Crystal, Space group, Functional, Result
CuGaO2, #156, SevenNet-0 (machine-learned potential), E_form -1.1 eV/atom
ScGa3B3, #160, PBEsol, unit-cell parameter c 6.529 Å; density 4.161 g/cm^3; average nearest-neighbor distance ⟨dNN⟩ 1.936 Å